Computed values

Q: What does r2SCAN+rVV10 give for 2H-MoS2 (P63/mmc) with F on 1% of the S sites (3.7×10²⁰ cm⁻³) (bulk layered crystal, periodic array of neutral dopants, at the undoped r2SCAN+rVV10 lattice, site symmetry m) (remark: not checked against measurements; another form is close in energy, and other methods may prefer it)?
A: The mean linear strain ε$_{lin}$ if the fixed-cell constraint were released is -0.041 %, the strain along the c axis if the cell were allowed to relax is -0.037 %, the stress-free strain perpendicular to c is -0.043 %, the linear lattice strain per unit dopant concentration is -1.11 Å3 and the calculated strain-only band gap change ΔE$_{g}$ on doping is -0.001 eV.

Q: What does r²SCAN give for heavily Mg-doped InAlP$_{2}$ (P-4m2) with 3.12% substitution on the Al sublattice (3.4×10²⁰ cm⁻³) (ordered alloy, periodic dopants in charge state q = 0, undoped lattice parameters from r2SCAN) (remark: not checked against measurements)?
A: The mean linear strain ε$_{lin}$ if the fixed-cell constraint were released is 0.092 %, the strain along the c axis if the cell were allowed to relax is 0.143 %, the stress-free strain perpendicular to c is 0.066 %, the linear lattice strain per unit dopant concentration is 2.70 Å3 and the calculated strain-only band gap change ΔE$_{g}$ on doping is 0.002 eV.

Q: What does r²SCAN give for GaN (P63mc) with Bi on 6.25% of the N sites (2.7×10²¹ cm⁻³) (periodic array of neutral dopants, at the undoped r2SCAN lattice) (remark: not checked against measurements)?
A: The mean linear strain ε$_{lin}$ if the fixed-cell constraint were released is 2.543 %, the strain along the c axis if the cell were allowed to relax is 2.874 %, the stress-free strain perpendicular to c is 2.377 %, the linear lattice strain per unit dopant concentration is 9.26 Å3 and the calculated strain-only band gap change ΔE$_{g}$ on doping is -0.528 eV.

Task: estimate the r²SCAN result for heavily Ga-doped Si$_{3}$Ge (P-4m2) with 1.56% substitution on the Ge sublattice (1.9×10²⁰ cm⁻³) (ordered alloy, periodic dopants in charge state q = 0, undoped lattice parameters from r2SCAN) (remark: not checked against measurements).
Answer: mean linear strain ε$_{lin}$ if the fixed-cell constraint were released 0.002 %, strain along the c axis if the cell were allowed to relax 0.016 %, stress-free strain perpendicular to c -0.005 %, linear lattice strain per unit dopant concentration 0.12 Å3 and calculated strain-only band gap change ΔE$_{g}$ on doping -0.001 eV

Q: What does r²SCAN give for MgZnO2 (Pmc21) with Ce on 12.5% of the Zn sites (2.6×10²¹ cm⁻³) (ordered alloy, periodic array of neutral dopants, at the undoped r2SCAN lattice) (remark: not checked against measurements)?
A: The mean linear strain ε$_{lin}$ if the fixed-cell constraint were released is 1.542 %, the linear strain along a after variable-cell relaxation is 1.299 %, the relative change in the b lattice constant if the cell were allowed to relax is 2.145 %, the strain along the c axis if the cell were allowed to relax is 1.181 %, the linear lattice strain per unit dopant concentration is 5.82 Å3 and the calculated strain-only band gap change ΔE$_{g}$ on doping is -0.150 eV.

Q: What does r²SCAN give for Cl_S-doped cubic ZnS (F-43m) at 3.12% S-site occupancy (8.0×10^20 cm^-3) (regularly spaced neutral dopants, constrained to the pristine r2SCAN cell) (remark: not checked against measurements; rough, as the carriers share unlike valleys)?
A: The mean linear strain ε$_{lin}$ if the fixed-cell constraint were released is 0.410 %, the linear lattice strain per unit dopant concentration is 5.14 Å3 and the calculated strain-only band gap change ΔE$_{g}$ on doping is -0.057 eV.

Q: What does r²SCAN give for F-43m AlSb with [Be_Al] = 1.1×10²¹ cm⁻³ (6.25% of Al sites) (periodic impurities in the neutral charge state, lattice vectors from r2SCAN+rVV10 before doping) (remark: not checked against measurements)?
A: The mean linear strain ε$_{lin}$ if the fixed-cell constraint were released is -0.536 %, the linear lattice strain per unit dopant concentration is -5.00 Å3 and the calculated strain-only band gap change ΔE$_{g}$ on doping is -0.022 eV.

Task: estimate the r²SCAN result for crystalline silicon (Fd-3m) with 7.7×10²⁰ cm⁻³ of vanadium impurities occupying 1.56% of the lattice sites (regularly spaced neutral dopants, constrained to the pristine r2SCAN cell).
Answer: mean linear strain ε$_{lin}$ if the fixed-cell constraint were released 0.167 % and linear lattice strain per unit dopant concentration 2.16 Å3

Task: estimate the r²SCAN result for Zn$_{2}$SnO$_{4}$ (P$_{4122}$):Sb_Sn 25%, 3.1×10²¹ cm⁻³ (regularly spaced neutral dopants, constrained to the pristine r2SCAN cell) (remark: not checked against measurements).
Answer: mean linear strain ε$_{lin}$ if the fixed-cell constraint were released 0.420 %, strain along the c axis if the cell were allowed to relax 0.343 %, stress-free strain perpendicular to c 0.459 %, linear lattice strain per unit dopant concentration 1.36 Å3 and calculated strain-only band gap change ΔE$_{g}$ on doping -0.050 eV

Q: What does r²SCAN give for GaAs (space group F-43m) doped with 6.9×10²⁰ cm⁻³ Sb occupying 3.12% of the As sublattice (regularly spaced neutral dopants, constrained to the pristine r2SCAN cell)?
A: The mean linear strain ε$_{lin}$ if the fixed-cell constraint were released is 0.265 % and the linear lattice strain per unit dopant concentration is 3.85 Å3.

Q: What does r2SCAN+rVV10 give for hexagonal 2H-MoSe$_{2}$ (P63/mmc) with Mo sites 4.17% occupied by Hf (6.7×10²⁰ dopants/cm³) (charge-neutral periodic doped supercell of the layered bulk, at the pristine r2SCAN+rVV10 lattice parameters) (remark: not checked against measurements; rough, as the carriers share unlike valleys)?
A: The mean linear strain ε$_{lin}$ if the fixed-cell constraint were released is 0.123 %, the strain along the c axis if the cell were allowed to relax is -0.827 %, the stress-free strain perpendicular to c is 0.598 %, the linear lattice strain per unit dopant concentration is 1.83 Å3 and the calculated strain-only band gap change ΔE$_{g}$ on doping is -0.051 eV.

Q: What does r²SCAN give for F-43m InP with [Ca_In] = 1.2×10²¹ cm⁻³ (6.25% of In sites) (periodic impurities in the neutral charge state, lattice vectors from r2SCAN+rVV10 before doping) (remark: not checked against measurements)?
A: The mean linear strain ε$_{lin}$ if the fixed-cell constraint were released is 0.517 %, the linear lattice strain per unit dopant concentration is 4.22 Å3 and the calculated strain-only band gap change ΔE$_{g}$ on doping is -0.091 eV.

Q: What does r²SCAN give for crystalline silicon (Fd-3m) with 3.9×10²⁰ cm⁻³ of zinc impurities occupying 0.781% of the lattice sites (regularly spaced neutral dopants, constrained to the pristine r2SCAN cell)?
A: The mean linear strain ε$_{lin}$ if the fixed-cell constraint were released is 0.017 % and the linear lattice strain per unit dopant concentration is 0.45 Å3.